DFT results

According to N12-SX, MnSi (Pm-3m) has a DOS near EF (about ±0.2 eV) of 0.675 states/eV per atom and an average band velocity magnitude at EF of 5.941 10⁵ m/s.